Computed values

Crystal; Symmetry; Case; Method; Remark; Theoretical surface gap [eV]
SrRuF6; P-1; (10-1) surface, ending in F over F and F; r2SCAN; -; 0.48
Cs2IrCl6; Fm-3m; (111) surface, ending in Cs over 3 Cl; r²SCAN+rVV10; -; 0.12
ordered Mg0.5Cd0.5S(112) slab; #115; outermost layer MgCdS2, subsurface MgCdS2; r2SCAN; -; 2.63
ZnLa2BaS5(101) slab; #140; outermost layer a half-occupied layer of S, subsurface S and La; r2SCAN; -; 1.86
Ba2GeTe2S2(10-1) slab; #11; outermost layer Ba, subsurface Te and 2 S; r²SCAN+rVV10; -; 1.15
Sn2TiO6(110) slab; #136; outermost layer 3 O, subsurface Ti2Sn4O6; r2SCAN; -; 1.59
Nb2Bi4O11(010) slab; #2; outermost layer BiO, subsurface O; r2SCAN; -; 2.68
Cs2RbFe(CN)6; P21/c; (010) surface, ending in N (out of CN2) over CN (out of CN2), C, Cs, N, C, RbFe, C, N, Cs, C, CN2, CN2 and C; r2SCAN; -; 0.54
In4GeS4(100) slab; #205; outermost layer In, subsurface In and 2 S; r2SCAN; -; 1.25
MoTbO4F(10-2) slab; #14; outermost layer O, subsurface F and 2 O; r2SCAN; 4f levels left out; 3.98
Sb2S6O21(012) slab; #2; outermost layer O (out of SbSO), subsurface SO (out of SO4), 2 O, Sb (out of SbO), a half-occupied layer of O, O (out of SbO), SO, S, 3 O (out of SO4), O, 3 O, O, S2O6, SbS (out of SbSO) and SbSO; r²SCAN+rVV10; -; 4.03
BaSiN2; Cmce; (041) surface, ending in Ba over N and SiN; r2SCAN; -; 1.51
VP4; C2/c; (001) surface, ending in 2 P over V; r2SCAN; -; 0.12
C9H9ClCuN5(011) slab; #2; outermost layer H, subsurface H and CH; r²SCAN+rVV10; -; 2.59
MnK2P2S6(011) slab; #14; outermost layer KS2, subsurface K; r²SCAN+rVV10; -; 2.23
ordered CdTe0.5S0.5(001) slab; #122; outermost layer a half-occupied layer of Cd, subsurface TeS; r²SCAN+rVV10; -; 1.18
TbPS4(213) slab; #142; outermost layer S (out of PS), subsurface 2 S (out of Tb2S2), S, 2 S, 2 Tb (out of Tb2S2), P (out of PS) and P3S3; r2SCAN; 4f levels left out; 2.40
AlI3O9(11-20) slab; #173; outermost layer O, subsurface IO, a half-occupied layer of O, O, 2 I, a half-occupied layer of O, O, O and O; r2SCAN; -; 3.23
ordered Sn0.25Ge0.75O2(010) slab; #71; outermost layer 2 O, subsurface SnGe3O4; r2SCAN; -; 1.87
3R-ScCuO2(11-20) slab; -; outermost layer ScCuO2, subsurface ScCuO2; r2SCAN; -; 2.47
Sc3YO6(111) slab; #206; outermost layer 3 O, subsurface 6 O; r2SCAN; -; 3.82
CuCaBaO3(100) slab; #12; outermost layer BaCaO2, subsurface Cu2O2; r2SCAN; -; 1.09
post-perovskite PtCaO3(130) slab; -; outermost layer CaO, subsurface 2 O; r2SCAN; -; 0.54
Ca2V2O7; P-1; (001) surface, ending in O over O and CaO; r2SCAN; -; 3.00